Computed values

PBE+D3(BJ) gives stishovite (silicon dioxide) an energy relative to the Pna21 phase of 81.44 meV per atom.
DFT-PBE gives chalcopyrite magnesium silicon nitride (#122) an energy relative to the Pna21 phase of 29.51 meV per atom.
DFT-PBE gives aluminum oxide (Al2O3) (#148) an energy relative to the Pna21 phase of 48.61 meV per atom.